First-principles data

low-density amorphous InGaZnO4 (mass density 5.24 g/cm³) containing an H_i defect, sample mean, EF at the conduction-band edge, referenced to ½H2 | HSE06 (remark: a learned potential made the glass; not checked against measurements) | lowest defect formation energy over all sites, charge state +1 -0.94 eV | ΔEf(q = -1) at the lowest-energy site, with q = -1 limited to the hydride 0.36 eV
the gas-phase reaction SbH2(NEtMe) → SbH2(NHMe) + C2H4 | ωB97M-V//PBE0-D3(BJ) (remark: not checked against measurements) | ΔH_298K for the reaction 76.2 kJ/mol | Gibbs energy change on reaction at 298 K and 1 bar 28 kJ/mol | Gibbs energy change on reaction at 500 K and 1 bar -6 kJ/mol | Gibbs energy change on reaction at 700 K and 1 bar -39 kJ/mol
gas-phase dissociation TiCpH2 → TiCpH + H | CCSD(T)//ωB97X-D3(BJ) (remark: not checked against measurements) | 0 K bond dissociation energy 2.53 eV
WF6 adsorbate on a clean bixbyite In2O3(111) slab, coverage 0.56 per nm², reacted: split into WF5 (on In and O) and F (on In), 1 W-F bond opened | RPBE-D3//r2SCAN+rVV10 (remark: not checked against measurements; other products may be lower) | reactive adsorption energy E_ads vs. gas-phase adsorbate (more negative = stronger binding) -2.45 eV